Simulation summary

compound & case & functional & remark & log10 of the rate constant (s⁻¹) for reaction from the adsorbed state at 100 °C & log10 of the rate constant (s⁻¹) for reaction from the adsorbed state at 200 °C & log10 of the rate constant (s⁻¹) for reaction from the adsorbed state at 300 °C & log10 of the rate constant (s⁻¹) for reaction from the adsorbed state at 400 °C \\
\hline
α-cristobalite SiO$_{2}$(101) slab with 4.9 single Si–OH groups per square nanometer of surface & reaction Ge-O-H* + Sn(NMe2)4 → Ge-O-Sn(NMe2)3* + HNMe2 (next cycle's ligand exchange; following O-H* + GeCl4 → O-GeCl3* + HCl and then O-GeCl3* + H2O → O-GeCl2(OH)* + HCl and then O-GeCl2(OH)* + H2O → O-GeCl(OH)2* + HCl and then O-GeCl(OH)2* + H2O → O-Ge(OH)3* + HCl; the grafted Ge is bonded to one O of the surface), 1.63 nm² cell & transition-state theory on HSE06-D3(BJ)//r2SCAN+rVV10 with a ωB97M-V cluster correction & r2SCAN+rVV10 missed its lab check on barriers; a lower path may exist & 6.7 & 8.0 & 8.8 & 9.4 \\